Computed values

crystal  case  functional  remark  reactive adsorption energy relative to the gas-phase molecule (negative = exothermic) [eV]
HCHO adsorbed on amorphous SiO2 with 4.1 OH per nm²  coverage 0.69 per nm², reacted: its O on 1 Si, its C on 1 O, inserted into a surface bond, and in the surface 1 Si-O bond opened  r²SCAN+rVV10  this method missed its lab check; one small patch, and a learned potential made the glass; the surface is metastable, as it has a lower form; other products may be lower  -1.64
hydroxylated bixbyite In2O3(111) (3.4 bridging OH per nm²) with adsorbed SiCl4  coverage 0.56 per nm², reacted: split into SiCl3 (on O) and Cl (on In), 1 Si-Cl bond opened  RPBE-D3//r²SCAN+rVV10  not checked against measurements; other products may be lower  -2.28
GaMe3 adsorbed on bare amorphous InGaZnO4  coverage 0.86 per nm², reacted: split into GaC2H6 (on O) and CH3 (on Ga), 1 Ga-C bond opened  RPBE-D3//r²SCAN+rVV10  not checked against measurements; one small patch, and a learned potential made the glass; other products may be lower  -2.25
SiCl4 on W(110) bearing a (2×1) half layer of O at threefold sites  coverage 0.88 per nm², reacted: split into SiCl3 (on O) and Cl (on W), 1 Si-Cl bond opened  rev-vdW-DF2  not checked against measurements; other products may be lower  -1.40
N2O adsorbed on silicon (100)-(2×1) with one NH2 and one H on every dimer, the NH2 groups lined up on the same side of the row  coverage 0.85 per nm², reacted: split into N2 (unbound) and O (on Si), 1 N-O bond opened  rev-vdW-DF2//r²SCAN+rVV10  not checked against measurements; other products may be lower  -4.59
H2S on clean AlN(10-10)  coverage 1.08 per nm², reacted: split into SH (on Al) and H (on N), 1 S-H bond opened  ωB97M-V//r²SCAN+rVV10  not checked against measurements  -2.90
HfCl4 adsorbed on zinc-blende ZnS(110), with one H2S for each top Zn, a third of them split into SH and H  coverage 0.82 per nm², reacted: HfSH2Cl4 (with H2S from the surface, on S and Zn)  HSE06-D3//r²SCAN+rVV10  not checked against measurements; other products may be lower  -1.38
H2Se adsorbed on bare Ge(100), with buckled dimers (p(2×2))  coverage 0.78 per nm², reacted: split into SeH (on Ge) and H (on Ge), 1 Se-H bond opened  r²SCAN+rVV10  this method missed its lab check; other products may be lower  -1.76